| compound | system | theory | remark | segregation energy relative to a substitutional site in bulk Mo (negative = favorable segregation) [eV] |
|---|---|---|---|---|
| Cu segregated at the Σ9 (221)[1-10] symmetric tilt grain boundary in bcc Mo | ground-state interstitial site, Γ = 1/0.89 atoms/nm² | r²SCAN | this method missed its lab check | -1.08 |